1. Ag3InAl2Se6 (space group I-4, tetragonal), at 6 GPa: r²SCAN lattice constant a 5.917 Å, lattice constant c 32.27 Å, density 5.680 g/cm³, mean distance to the nearest neighbour 2.415 Å, shortest distance from In to its first shell of neighbours 2.540 Å, longest distance from In to its first shell of neighbours 2.543 Å
2. C2H12Ga2N2 (space group P21/c), at 0.5 GPa: HSE06+D3 longest distance from N to its first shell of neighbours 1.019 Å, change in volume -4.572 %
3. Mo4ReS9Te (space group Cm, monoclinic), (001) biaxial strain, ε_∥ = -2.4%, ε_⊥ = 0: HSE03 largest spin moment on one atom 0.529 μB
4. Mo3RuCN (space group Imm2, orthorhombic): MACE-MPA-0 (machine-learned potential) shear modulus (Hill average) 81.04 GPa, Young's modulus (Hill average) 217.7 GPa, Poisson's ratio (Hill average) 0.343, longitudinal speed of sound in a polycrystal 5.963 km/s, transverse speed of sound in a polycrystal 2.916 km/s, elastic Debye temperature 425.3 K